Calculated properties

HSE06 hybrid DFT run on intermetallic FeGa3 [P4_2/mnm] finished: computed energy gap = 0.94 eV